Computed values

## PtS2 (P-3m1), substitutional phosphorus impurity at the sulfur site (P(S)), (0001)-oriented, in-plane biaxial strain of -0.8%, 1 of 18 sites doped
GGA-PBEsol results
remark: doubtful: it includes the strain energy of another functional's geometry
substitution energy: 0.23 eV